DFT results

At the SevenNet-l3i5 (machine-learned potential) level, the (001) facet of NiCoGeSi (P21) (film thickness 13.8 Å) shows a specific surface energy of 0.77 J/m2.

According to MACE-MPA-0 (machine-learned potential), the (11-20) surface of TiNbAlC (P-6m2) (4.6 Å film) has a specific surface energy of 2.36 J/m2.

According to MACE-MPA-0 (machine-learned potential), the (010) facet of PdRuGe2 (Pmn21) (film thickness 17.4 Å) has a specific surface energy of 1.56 J/m2.

According to MACE-MPA-0 (machine-learned potential), the (111) surface of L12 Pd3Fe (Pm-3m) (6.7 Å film) has a specific surface energy of 1.40 J/m2.

According to PBEsol, the (110) facet of CoHfSi (F-43m) (film thickness 8.1 Å) has a specific surface energy of 1.93 J/m2.

According to r2SCAN, the (100) facet of ordered AlSe0.5S0.5 (Pmn21) (film thickness 9.4 Å) (remark: doubtful: it includes the strain energy of another functional's geometry) has a specific surface energy of 0.67 J/m2.

According to PBE, the (100) facet of D022 tantalum trialuminide (film thickness 5.8 Å) has a specific surface energy of 1.98 J/m2.

According to PW91, the (11-20) facet of NiAs-type SnAu (film thickness 4.3 Å) (remark: doubtful: it includes the strain energy of another functional's geometry) has a specific surface energy of 0.50 J/m2.

According to LDA, the (010) facet of nickel monosilicide (NiSi) (Pmmn) (film thickness 8.1 Å) (remark: doubtful: it includes the strain energy of another functional's geometry) has a specific surface energy of 2.00 J/m2.

At the MACE-MPA-0 (machine-learned potential) level, the (001) facet of CrB-type vanadium monoboride (film thickness 4.5 Å) shows a specific surface energy of 3.76 J/m2.

At the EAM (force field) level, the (11-20) surface of AgCuAl3 (P3m1) (4.2 Å film) shows a specific surface energy of 1.00 J/m2.

According to PBEsol, the (100) facet of B2Te5 (I4/m) (film thickness 12.0 Å) (remark: doubtful: it includes the strain energy of another functional's geometry) has a specific surface energy of 0.25 J/m2.

At the PBE level, the (100) facet of Al2Ru (I4/mmm) (film thickness 4.7 Å) shows a specific surface energy of 2.47 J/m2.

At the PBEsol level, the (100) facet of Mo3Ti2 (C2/m) (film thickness 12.7 Å) shows a specific surface energy of 2.52 J/m2.

In the lab, Au (Fm-3m) shows a mean surface energy of 1.41 J/m² (near melting point). According to PET-MAD-S 1.6 (machine-learned potential), the (001) facet of gold (Au) (Fm-3m) (film thickness 4.1 Å) has a specific surface energy of 1.12 J/m2.

At the PET-MAD-S 1.6 (machine-learned potential) level, the (100) facet of WOS (Cmmm) (film thickness 13.8 Å) shows a specific surface energy of 0.58 J/m2.

At the PET-MAD-S 1.6 (machine-learned potential) level, the (11-20) facet of SnCdSeTe (R3m) (film thickness 4.3 Å) shows a specific surface energy of 0.14 J/m2.

According to PBEsol, the (001) facet of altaite (lead telluride) (film thickness 9.7 Å) has a specific surface energy of 0.27 J/m2.

According to PBE, the (11-20) facet of WSiC2 (P3m1) (film thickness 4.6 Å) (remark: doubtful: it includes the strain energy of another functional's geometry) has a specific surface energy of 2.02 J/m2.

At the PET-OMat-S (machine-learned potential) level, the (110) facet of MnCoFe2 (P4/mmm) (film thickness 5.9 Å) shows a specific surface energy of 2.45 J/m2.

At the r2SCAN level, the (101) facet of bismuth oxytelluride (Bi2O2Te) (I4/mmm) (film thickness 3.8 Å) shows a specific surface energy of 0.38 J/m2.

At the PET-OMat-S (machine-learned potential) level, the (11-20) facet of NiCoSi4 (R-3m) (film thickness 7.5 Å) shows a specific surface energy of 1.46 J/m2.

At the PBEsol level, the (0001) facet of hexagonal sodium bismuthide (P63/mmc) (film thickness 4.8 Å) shows a specific surface energy of 0.28 J/m2.

According to PBE, the (110) surface of Heusler LuCu2In (Fm-3m) (7.0 Å film) has a specific surface energy of 1.21 J/m2.

According to PBE, the (110) facet of zincblende indium bismuthide (film thickness 14.5 Å) has a specific surface energy of 0.26 J/m2.

At the MACE-MPA-0 (machine-learned potential) level, the (110) facet of L10 FeNi (film thickness 7.1 Å) shows a specific surface energy of 2.57 J/m2.

In experiments on Y2O3 (cubic, Ia-3), the mean surface energy is 1.66 J/m² (surface enthalpy). According to PET-MAD-S 1.6 (machine-learned potential), the (0001) surface of Y2O3 (R-3c) (5.1 Å film) has a specific surface energy of 1.55 J/m2.

According to PBE, the (001) surface of CrB-type SrSi (Cmcm) (10.1 Å film) has a specific surface energy of 0.62 J/m2.

According to PBE+D3(BJ), the (11-20) surface of CuPt-ordered Ga2PAs (R3m) (4.0 Å film) (remark: doubtful: it includes the strain energy of another functional's geometry) has a specific surface energy of 0.72 J/m2.

When Ti (P63/mmc) is measured, the mean surface energy is 1.7 J/m². At the LDA level, the (10-10) facet of α-titanium (film thickness 10.1 Å) (remark: doubtful: it includes the strain energy of another functional's geometry) shows a specific surface energy of 2.33 J/m2.

According to PBE, the (010) surface of SnGeO4 (P21/c) (9.8 Å film) (remark: doubtful: it includes the strain energy of another functional's geometry) has a specific surface energy of 1.11 J/m2.

According to PET-MAD-S 1.6 (machine-learned potential), the (010) facet of Zn3STe2 (Cm) (film thickness 6.3 Å) has a specific surface energy of 0.39 J/m2.